Calculated properties

HfZrO4 (Pc), Fe migration by the interstitial mechanism, ordered ferroelectric, charge +3, unpaired electrons: 1 / HSE06 (remark: If the spin changes on the way, to 3 unpaired electrons, the barrier in r2SCAN in the smaller cell could be as low as 2.37 eV; If the spin changes on the way, to 5 unpaired electrons, the barrier in r2SCAN could be as low as 2.23 eV; If the spin changes on the way, to 5 unpaired electrons, the barrier in HSE06 could be as low as 2.06 eV) / migration barrier (along [1 0 0]): 3.26 eV
SrSi2O5 (Cmce, no. 64), Sr diffusion via vacancies, ion charge: 2, path: the easiest / r²SCAN on a learned potential's paths / migration barrier: 2.69 eV
Ti (titanium) (P6_3/mmc, no. 194), vacancy-assisted diffusion of substitutional W on Ti sites, hcp / r2SCAN / migration barrier (within the (0 0 1) plane): 0.62 eV / top of the highest hop in which the guest moves: 0.62 eV / upper bound on the migration barrier (in all three dimensions): 0.66 eV / activation energy of diffusion: 2.81 eV / vacancy formation energy: 2.34 eV / solute-vacancy binding energy (positive if they attract): 0.16 eV [experiment: Ti (β, Im-3m): activation energy of diffusion = 1.9037 eV (for W, below about 1200 C, radioactive tracer)]
AlN (aluminium nitride), interstitial Ge (Ge_i) diffusion, wurtzite, 4+ charge state / r2SCAN (remark: In r2SCAN a form with the displaced host atom further from the guest, or the host further rearranged, lies up to 0.5 eV below the lowest compact form; this method missed its lab check) / migration barrier (within the (0 0 1) plane): 2.42 eV